Simulation summary

tetragonal LaPtIn₃ (I4mm), +2% biaxial strain in the (001) plane by HSE06 → lowest zone-centre optic mode frequency (negative when imaginary) 34.00 cm-1
tetragonal Ba₄Ca₃ScSb₄ (I-42m) by vdW-DF3-opt1 → heat of formation -0.87 eV per atom
rhombohedral GaAl₂BAs₄ (R3m) by PBEsol → elastic-constant Debye temperature T_D 388.8 K
cubic ScCuPtSn (F-43m) by r2SCAN → density of electronic states g(E) within roughly 0.2 eV on either side of the Fermi level 0.329 states/eV per atom, average electron speed at the Fermi level 5.373 10⁵ m/s, direction-averaged Drude plasma frequency 3.880 eV, ρ_0λ averaged over transport directions 18.38 10⁻¹⁶ Ω m²
monoclinic Cd₂Sn₃O₈ (C2/m), at 1.5 GPa by r²SCAN0 → calculated E_g (direct) 4.254 eV
1T-hafnium diselenide, +1.5% biaxial strain in the (0001) plane by rev-vdW-DF2 → atomic volume 25.4 Å³ per atom
Pt4ZrS5Se5 (P3m1) by HISS → calculated E_g 0.57 eV
orthorhombic Ca₂Pd₄SiGeAs₂ (Amm2) by PBEsol → aggregate compressional wave velocity V_P 4.568 km s⁻¹, isotropic aggregate V_S 2.109 km s⁻¹, elastic-constant Debye temperature T_D 269.7 K
Mg2Pt (C2/c) by HSE06 → incompressibility 91 GPa
Ga2Al2As3Sb (C2), -1% biaxial strain in the (001) plane by HISS → lowest zone-centre optic mode frequency (negative when imaginary) 86.56 cm-1
trigonal V₄CN (P-3m1) by BEEF-vdW (remark: without LO-TO splitting) → highest optical phonon frequency at Γ 681 cm-1
monoclinic Cd₃Zn₃Se₂Te₄ (Cm) by Stillinger-Weber (force field) (remark: without LO-TO splitting) → highest optical phonon frequency at Γ 297 cm-1